amorphous InGaZnO4 (cooled at 3 K/ps), hydroxyl's O at interstitial H (charge +1) / LAK with a full core hole on r2SCAN geometries (remark: such values missed their lab check; a learned potential made the glass; some sites include a lasting rearrangement of the glass) / site-averaged oxygen K-edge X-ray absorption centroid shift (33 sites, each referenced to the same atom without the defect) 0.98 eV / defect-induced shift of the O K-edge XAS centroid for the same atom (lowest of 33 sites) 0.42 eV / O K-edge XAS center-of-mass shift relative to the same atom with no defect (top of the range over 33 sites) 1.35 eV / 1σ spread in the O K-edge centroid shift across 33 sites 0.25 eV / O K-edge XAS centroid shift versus the same atom in the defect-free cell, averaged over 3 sites with 2 In neighbours 1.02 eV / mean O K-edge XAS centroid shift for the 5 sites bonded to 2 In and 1 Zn, relative to the same atom in the defect-free structure 0.84 eV